Crystal	Symmetry	Case	Theory	Remark	Energy of formation [eV]
Rb2Ag2ZrSe2Te2	No. 5	neutral Se-on-Ag antisite defect (Se_Ag) (site 2 of 2), 36-atom cell, from the pure elements	HSE06 hybrid DFT	doubtful: it includes the strain energy of another functional's geometry	1.71
TiFeSi	No. 62	neutral Fe-on-Si antisite defect (Fe_Si), 24-atom cell, from the pure elements	r2SCAN meta-GGA	-	3.46
PtSnTa2Se8	No. 156	neutral Ta-site vacancy (V_Ta) (site 1 of 2), 36-atom cell, from the pure elements	HSE06+D3(BJ)	doubtful: it includes the strain energy of another functional's geometry	3.84
AuCuIn2Sn4	P3m1	neutral Cu-on-Sn antisite (next to 3 Au and 3 In), 32-atom cell, from the pure elements	GGA-PBEsol	-	0.52